Calculated properties

Formula, Space group, Method, Remark, Formation energy from the elements [eV/atom]
Ir2Cu2Ni, R-3m, PET-OMat-S (machine-learned potential), -, 0.09
Cs2K3NaH4Cl2, C2, HSE06 hybrid DFT, doubtful: it includes the strain energy of another functional's geometry, -0.80